Computed values

DFT (r2SCAN) run on amorphous form of InGaZnO4, O atom (bonded to 2 In and 2 Ga; to 2 In and 1 Ga without the defect; 3.55 Å from the defect) at interstitial H (charge +1; as a hydroxyl; nearest metals Ga at 2.5 Å, In at 2.7 Å, In at 2.8 Å, Ga at 3.1 Å and In at 3.1 Å) (remark: not checked against measurements; a learned potential made the glass; without the cell's charged background, about 0.2 eV higher per unit of positive charge; with the core hole its sign may differ) finished: O 1s XPS binding energy shift (initial-state approximation) referenced to the mean of all O sites in the defect-free film = -0.24 eV, initial-state O 1s core-level shift (CLS) from the same atom's binding energy in the pristine structure = 0.42 eV